Computed values

crystal	system	method	remark	segregation energy from layer 8 to the first subsurface layer (negative if favourable) [eV]
H/diamond(111)	neutral S atom on C's site, 0.88 nm² slab cell	HSE06-D3(BJ)//r²SCAN+rVV10	r2SCAN+rVV10 missed its lab check; a carrier lies partly on the slab's underside; includes a rearrangement of the surface; its electronic state is in doubt	-4.29